Calculated properties

r2SCAN meta-GGA gives a palladium-for-iridium substitution in IrAl [Pm-3m] a partial charge on palladium from Bader analysis of -1.55 e, an atomic magnetic moment of palladium of 0 Bohr magnetons, a relaxation volume of 1.7 Å³, a closest Pd-Al contact of 2.58 angstrom and a closest Pd-Ir contact of 3.02 angstrom.
r2SCAN on r2SCAN+rVV10 geometries predicts that N-doped HfS₂ (P3̅m1), 5.56% N_S, 1.7×10²¹ cm⁻³ (non-SOC calculation, bulk layered phase, ordered array of charge-neutral dopants, undoped lattice constants from r2SCAN+rVV10) (remark: the same calculation in HSE06 missed its lab check) has an optical effective mass of holes m*_opt of 1.02 m_e and an unscreened plasma energy ħω_p of 1.49 eV.